DFT results

ThBi2B2O8 (space group R-3m)
functional: r²SCAN+rVV10
lowest optical vibration at Γ: -116 cm⁻¹
highest vibration at Γ, with the longitudinal shift: 1099 cm⁻¹

MgIrH3 (space group Cmcm)
functional: GGA-PBEsol
lowest optical vibration at Γ: 117 cm⁻¹
highest vibration at Γ, without the longitudinal shift: 1994 cm⁻¹
frequency of H in step with its own copies: 1160 cm⁻¹

PdBaS2 (space group Cmcm)
functional: r²SCAN+rVV10
lowest optical vibration at Γ: 56 cm⁻¹
highest vibration at Γ, with the longitudinal shift: 341 cm⁻¹
mean frequency of the polar vibrations: 65 cm⁻¹

KGe7As8P3 (space group Pmc21)
functional: r²SCAN+rVV10
lowest optical vibration at Γ: 40 cm⁻¹
highest vibration at Γ, with the longitudinal shift: 377 cm⁻¹

CaS2C2N2 (space group C2/c)
functional: r²SCAN+rVV10
lowest optical vibration at Γ: 81 cm⁻¹
highest vibration at Γ, with the longitudinal shift: 2127 cm⁻¹

BeLiPO4 (space group Pna21)
functional: r²SCAN+rVV10
lowest optical vibration at Γ: 121 cm⁻¹
highest vibration at Γ, with the longitudinal shift: 1207 cm⁻¹

LaOI (space group P4/nmm)
functional: r²SCAN+rVV10
lowest optical vibration at Γ: 64 cm⁻¹
highest vibration at Γ, with the longitudinal shift: 523 cm⁻¹
least principal static permittivity: 6.81

BiHg4Se2Cl5 (space group P21/c)
functional: r²SCAN+rVV10
lowest optical vibration at Γ: 20 cm⁻¹
highest vibration at Γ, with the longitudinal shift: 297 cm⁻¹

3R-RhAgO2
functional: r²SCAN+rVV10
lowest optical vibration at Γ: 86 cm⁻¹
highest vibration at Γ, with the longitudinal shift: 651 cm⁻¹

HfBa2S4 (space group I4/mmm)
functional: r²SCAN+rVV10
lowest optical vibration at Γ: 61 cm⁻¹
highest vibration at Γ, with the longitudinal shift: 427 cm⁻¹

CsSbS2 (space group C2/c)
functional: r²SCAN+rVV10
lowest optical vibration at Γ: 20 cm⁻¹
highest vibration at Γ, with the longitudinal shift: 351 cm⁻¹

HfTiH3 (space group Cmme)
functional: GGA-PBEsol
lowest optical vibration at Γ: 117 cm⁻¹
highest vibration at Γ, without the longitudinal shift: 1417 cm⁻¹
frequency of H in step with its own copies: 1265 cm⁻¹

GaGeTe (space group R-3m)
functional: r²SCAN+rVV10
lowest optical vibration at Γ: 40 cm⁻¹
highest vibration at Γ, with the longitudinal shift: 296 cm⁻¹

Cu2SrP4 (space group I4/mmm)
functional: GGA-PBE
lowest optical vibration at Γ: 59 cm⁻¹
highest vibration at Γ, without the longitudinal shift: 471 cm⁻¹
frequency of Sr in step with its own copies: 69 cm⁻¹

KNO2 (space group Cm)
functional: r²SCAN+rVV10
lowest optical vibration at Γ: 88 cm⁻¹
highest vibration at Γ, with the longitudinal shift: 1362 cm⁻¹

TlIClF (space group P21/m)
functional: r²SCAN+rVV10
lowest optical vibration at Γ: 20 cm⁻¹
highest vibration at Γ, with the longitudinal shift: 405 cm⁻¹

Zn2KRb2F7 (space group I4/mmm)
functional: r²SCAN+rVV10
lowest optical vibration at Γ: 52 cm⁻¹
highest vibration at Γ, with the longitudinal shift: 493 cm⁻¹

La2GeI2 (space group P-3m1)
functional: r²SCAN+rVV10
lowest optical vibration at Γ: 54 cm⁻¹
highest vibration at Γ, with the longitudinal shift: 194 cm⁻¹
mean frequency of the polar vibrations: 100 cm⁻¹

Bi2GeTe4 (space group P-3m1)
functional: r²SCAN+rVV10
lowest optical vibration at Γ: 27 cm⁻¹
highest vibration at Γ, with the longitudinal shift: 157 cm⁻¹
mean frequency of the polar vibrations: 40 cm⁻¹

ScLiS2 (space group R-3m)
functional: r²SCAN+rVV10
lowest optical vibration at Γ: 192 cm⁻¹
highest vibration at Γ, with the longitudinal shift: 409 cm⁻¹

nepheline (NaAlSiO4) (space group P63)
functional: r²SCAN+rVV10
lowest optical vibration at Γ: 67 cm⁻¹
highest vibration at Γ, with the longitudinal shift: 1213 cm⁻¹

AuKSe (space group Pmma)
functional: r²SCAN+rVV10
lowest optical vibration at Γ: 29 cm⁻¹
highest vibration at Γ, with the longitudinal shift: 253 cm⁻¹

MgCa2N2 (space group Cmc21)
functional: r²SCAN+rVV10
lowest optical vibration at Γ: 130 cm⁻¹
highest vibration at Γ, with the longitudinal shift: 615 cm⁻¹
mean frequency of the polar vibrations: 244 cm⁻¹

Ba4OBr3Cl3 (space group P63mc)
functional: r²SCAN+rVV10
lowest optical vibration at Γ: 41 cm⁻¹
highest vibration at Γ, with the longitudinal shift: 363 cm⁻¹
mean frequency of the polar vibrations: 115 cm⁻¹

2H-WS2 (space group P63/mmc)
functional: r²SCAN+rVV10
lowest optical vibration at Γ: 25 cm⁻¹
highest vibration at Γ, with the longitudinal shift: 442 cm⁻¹

C49 ZrSi2
functional: r2SCAN meta-GGA
lowest optical vibration at Γ: 154 cm⁻¹
highest vibration at Γ, without the longitudinal shift: 453 cm⁻¹

2H-WTe2 (space group P63/mmc)
functional: r²SCAN+rVV10
lowest optical vibration at Γ: 22 cm⁻¹
highest vibration at Γ, with the longitudinal shift: 247 cm⁻¹
mean frequency of the polar vibrations: 202 cm⁻¹

antiperovskite BiSr3N
functional: r²SCAN+rVV10
lowest optical vibration at Γ: 74 cm⁻¹
highest vibration at Γ, with the longitudinal shift: 345 cm⁻¹
mean frequency of the polar vibrations: 99 cm⁻¹

NaGeTaO5 (space group C2/c)
functional: r²SCAN+rVV10
lowest optical vibration at Γ: 62 cm⁻¹
highest vibration at Γ, with the longitudinal shift: 962 cm⁻¹

K3Ti2O4F3 (space group Fmm2)
functional: r²SCAN+rVV10
lowest optical vibration at Γ: 82 cm⁻¹
highest vibration at Γ, with the longitudinal shift: 819 cm⁻¹

Ir2CdTe4 (space group Fd-3m)
functional: r²SCAN+rVV10
lowest optical vibration at Γ: 68 cm⁻¹
top vibration frequency: 202 cm⁻¹

zinc-blende LiI
functional: r²SCAN+rVV10
lowest optical vibration at Γ: 272 cm⁻¹
highest vibration at Γ, with the longitudinal shift: 338 cm⁻¹
mean frequency of the polar vibrations: 272 cm⁻¹